Computed values

cubic NiIr3 (Pm-3m, #221) was studied in GGA-PBEsol, where its Debye characteristic temperature from elastic data equals 410.5 K.
monoclinic Ge2NPO (Cc, #9) was studied in GGA-PBEsol, where its Debye characteristic temperature from elastic data equals 391.2 K.
Mg3Zn3Al4N8 (C2) was studied in PET-OMAD-S+D3(BJ) (machine-learned potential), where its Debye characteristic temperature from elastic data equals 610.8 K.
Within GGA-PBEsol, monoclinic In6SbAs4P (Cm, #8) is found to have a Debye characteristic temperature from elastic data of 230.9 K.
cubic ordered NaBr0.25Cl0.75 (Pm-3m, #221) was studied in MACE-MPA-0 (machine-learned potential), where its Debye characteristic temperature from elastic data equals 271.6 K.
trigonal CsTlTiF6 (P3m1, #156) was studied in PET-MAD-S 1.6 (machine-learned potential), where its Debye characteristic temperature from elastic data equals 197.1 K.
Within PBE+D3, CuAu-type In0.5Ga0.5P is found to have a Debye characteristic temperature from elastic data of 343.7 K.
Within PET-MAD-S 1.6 (machine-learned potential), orthorhombic Ga2AlPAs2 (Imm2, #44) is found to have a Debye characteristic temperature from elastic data of 368.1 K.
In2GaTe3 (Immm) was studied in LDA, where its Debye characteristic temperature from elastic data equals 195.1 K.
cubic TaFe (Pm-3m, #221) was studied in PET-OMat-S (machine-learned potential), where its Debye characteristic temperature from elastic data equals 288.3 K.
trigonal CsInI2 (P-3m1, #164) was studied in GGA-PBE, where its Debye characteristic temperature from elastic data equals 93.17 K.
Within PET-OMat-S (machine-learned potential), Si5C3SnGe (Cm) is found to have a Debye characteristic temperature from elastic data of 523.1 K.
Within GGA-PBE, hexagonal InCu2Sb (P-6m2, #187) is found to have a Debye characteristic temperature from elastic data of 246.4 K.
Within LDA, tetragonal ordered Zn0.5Cd0.5Te (P-4m2, #115) is found to have a Debye characteristic temperature from elastic data of 194.3 K.
rhombohedral CsRbSBr3I3 (R3m, #160) was studied in PET-MAD-S 1.6 (machine-learned potential), where its Debye characteristic temperature from elastic data equals 114.8 K.
Within GGA-PBE, rhombohedral InAlGa2O6 (R3, #146) is found to have a Debye characteristic temperature from elastic data of 561.9 K.